First-principles data

ωB97M-V//ωB97X-D3(BJ) run on gaseous CuH(acac), name: (acetylacetonato)hydridocopper finished: change in cation energy upon geometry optimization from the neutral structure (cation rearranges) = -2.62 eV, E(anion, optimized) − E(anion, neutral geometry) = -0.42 eV
ωB97M-V//ωB97X-D3(BJ) run on gaseous B(OH)3, name: trihydroxyborane finished: E(cation, optimized) − E(cation, neutral geometry) = -0.53 eV
ωB97M-V//ωB97X-D3(BJ) run on gaseous Ga(CH2SiMe3)Cl2, name: dichloro(trimethylsilylmethyl)gallium finished: E(cation, optimized) − E(cation, neutral geometry) = -0.69 eV
ωB97M-V//ωB97X-D3(BJ) run on gaseous POI, name: iodooxophosphorus finished: E(cation, optimized) − E(cation, neutral geometry) = -0.36 eV, E(anion, optimized) − E(anion, neutral geometry) = -0.32 eV
ωB97M-V//ωB97X-D3(BJ) run on gaseous BH2(NH3), name: amminedihydridoboron finished: E(cation, optimized) − E(cation, neutral geometry) = -0.53 eV
ωB97M-V//ωB97X-D3(BJ) run on gaseous Ti(OEt)3, name: triethoxotitanium finished: E(cation, optimized) − E(cation, neutral geometry) = -0.37 eV
ωB97M-V//ωB97X-D3(BJ) run on gaseous Co(NH2), name: amidocobalt (remark: spin-contaminated) finished: E(cation, optimized) − E(cation, neutral geometry) = -0.19 eV, E(anion, optimized) − E(anion, neutral geometry) = -0.05 eV
ωB97M-V//ωB97X-D3(BJ) run on gaseous TiF(OH)2, name: fluorodihydroxotitanium finished: E(cation, optimized) − E(cation, neutral geometry) = -0.38 eV, E(anion, optimized) − E(anion, neutral geometry) = -0.19 eV
ωB97M-V//ωB97X-D3(BJ) run on gaseous WOBr4, name: tetrabromooxotungsten finished: change in cation energy upon geometry optimization from the neutral structure (cation rearranges) = -0.77 eV, E(anion, optimized) − E(anion, neutral geometry) = -0.19 eV
ωB97M-V//ωB97X-D3(BJ) run on gaseous MoClBr, name: bromochloromolybdenum finished: E(cation, optimized) − E(cation, neutral geometry) = -0.19 eV, E(anion, optimized) − E(anion, neutral geometry) = -0.67 eV
ωB97M-V//ωB97X-D3(BJ) run on gaseous Ta(NtBu)F, name: (tert-butylimido)fluorotantalum (remark: spin-contaminated) finished: E(cation, optimized) − E(cation, neutral geometry) = -0.16 eV, E(anion, optimized) − E(anion, neutral geometry) = -0.31 eV
ωB97M-V//ωB97X-D3(BJ) run on gaseous MnH(CO)3, name: tricarbonylhydridomanganese (remark: a ground state's spin is unsure) finished: E(cation, optimized) − E(cation, neutral geometry) = -0.56 eV
ωB97M-V//ωB97X-D3(BJ) run on gaseous WF2(NH2), name: amidodifluorotungsten (remark: a ground state's spin is unsure) finished: E(cation, optimized) − E(cation, neutral geometry) = -0.08 eV, E(anion, optimized) − E(anion, neutral geometry) = -0.31 eV
ωB97M-V//ωB97X-D3(BJ) run on gaseous IrCl2(NH2), name: amidodichloroiridium finished: E(cation, optimized) − E(cation, neutral geometry) = -0.13 eV, E(anion, optimized) − E(anion, neutral geometry) = -0.88 eV
ωB97M-V//ωB97X-D3(BJ) run on gaseous InH(NEt2), name: (diethylamido)hydridoindium finished: E(cation, optimized) − E(cation, neutral geometry) = -1.46 eV, E(anion, optimized) − E(anion, neutral geometry) = -0.51 eV
ωB97M-V//ωB97X-D3(BJ) run on gaseous Si(OMe)3(OiPr), name: isopropoxytrimethoxysilane finished: E(cation, optimized) − E(cation, neutral geometry) = -0.81 eV
ωB97M-V//ωB97X-D3(BJ) run on gaseous In(CF3)3, name: tris(trifluoromethyl)indium finished: E(cation, optimized) − E(cation, neutral geometry) = -1.46 eV, E(anion, optimized) − E(anion, neutral geometry) = -1.01 eV
ωB97M-V//ωB97X-D3(BJ) run on gaseous GaH3(NMe3), name: trihydrido(trimethylamine)gallium finished: E(cation, optimized) − E(cation, neutral geometry) = -1.03 eV
ωB97M-V//ωB97X-D3(BJ) run on gaseous P(tBu)Cl2, name: (tert-butyl)dichlorophosphine finished: E(cation, optimized) − E(cation, neutral geometry) = -0.56 eV
ωB97M-V//ωB97X-D3(BJ) run on gaseous GaMe3(NHMe2), name: (dimethylamine)trimethylgallium finished: E(cation, optimized) − E(cation, neutral geometry) = -1.05 eV
ωB97M-V//ωB97X-D3(BJ) run on gaseous SiEtF3, name: ethyltrifluorosilane finished: E(cation, optimized) − E(cation, neutral geometry) = -1.09 eV
ωB97M-V//ωB97X-D3(BJ) run on gaseous SiH2(OH), name: dihydrido(hydroxo)silicon finished: E(cation, optimized) − E(cation, neutral geometry) = -1.06 eV, E(anion, optimized) − E(anion, neutral geometry) = -0.63 eV
ωB97M-V//ωB97X-D3(BJ) run on gaseous GeCl2(NMe2), name: dichloro(dimethylamido)germanium (remark: spin-contaminated) finished: E(cation, optimized) − E(cation, neutral geometry) = -0.96 eV
ωB97M-V//ωB97X-D3(BJ) run on gaseous ZrCl3(OiPr), name: trichloro(isopropoxo)zirconium finished: E(cation, optimized) − E(cation, neutral geometry) = -0.82 eV, E(anion, optimized) − E(anion, neutral geometry) = -0.75 eV
ωB97M-V//ωB97X-D3(BJ) run on gaseous HfF4(NH3), name: amminetetrafluorohafnium finished: cation total energy change from the neutral's equilibrium geometry to its own (a weakly bound complex of fragments) = -2.33 eV
ωB97M-V//ωB97X-D3(BJ) run on gaseous SiMe2(SMe), name: (methanethiolato)dimethylsilicon finished: E(cation, optimized) − E(cation, neutral geometry) = -1.09 eV, E(anion, optimized) − E(anion, neutral geometry) = -0.68 eV
ωB97M-V//ωB97X-D3(BJ) run on gaseous AsH2(OiPr), name: isopropoxyarsine (remark: the ion is at best metastable) finished: E(cation, optimized) − E(cation, neutral geometry) = -1.03 eV
ωB97M-V//ωB97X-D3(BJ) run on gaseous FeBr, name: iron monobromide (remark: a ground state's spin is unsure) finished: E(cation, optimized) − E(cation, neutral geometry) = -0.15 eV, E(anion, optimized) − E(anion, neutral geometry) = -0.04 eV
ωB97M-V//ωB97X-D3(BJ) run on gaseous GeCl2Br, name: bromodichlorogermyl radical finished: E(cation, optimized) − E(cation, neutral geometry) = -1.12 eV, E(anion, optimized) − E(anion, neutral geometry) = -0.91 eV
ωB97M-V//ωB97X-D3(BJ) run on gaseous Al(NCO)2, name: bis(isocyanato)aluminium finished: E(cation, optimized) − E(cation, neutral geometry) = -1.14 eV, E(anion, optimized) − E(anion, neutral geometry) = -0.55 eV
ωB97M-V//ωB97X-D3(BJ) run on gaseous CF3COMe, name: 1,1,1-trifluoroacetone finished: E(cation, optimized) − E(cation, neutral geometry) = -0.35 eV
ωB97M-V//ωB97X-D3(BJ) run on gaseous Cu(CO)2, name: dicarbonylcopper finished: E(cation, optimized) − E(cation, neutral geometry) = -0.22 eV, E(anion, optimized) − E(anion, neutral geometry) = -0.07 eV